Calculated properties

At the HSE06, on the structure from HSEsol, of the electrons alone, at long wavelengths level, NaAlS2 (space group R-3m, no. 166) shows a HSE06 refractive index of 2.182 and a birefringence at the HSE06 level of 0.217.

At the HSE06, on the structure from r2SCAN, of the electrons alone, at long wavelengths level, BeTiN2 (space group P3m1, no. 156) shows a HSE06 refractive index of 2.866 and a birefringence at the HSE06 level of 0.567.

According to HSE06, on the structure from r2SCAN, of the electrons alone, at long wavelengths, Mg3BN3 (space group P63/mmc, no. 194) has a HSE06 refractive index of 1.926 and a birefringence at the HSE06 level of 0.213.